[PBEsol] α-cristobalite SiO2(101) surface with 4.9 single silanol groups per nm², band of the Si-O stretch of OH bonded to Si (mixed with the bend of OH bonded to Si; motion of the slab's own bonds; 5 modes per cell) at the reacting site before the step O-H* + Ir(EtCp)(cod) → O-Ir(cod)* + EtCpH (cod = 1,5-cyclooctadiene), simulation cell of 1.6 nm² (remark: not checked against measurements; rough, from few k-points): IR band intensity per simulation cell (sum over both field directions parallel to the surface) = 610 km/mol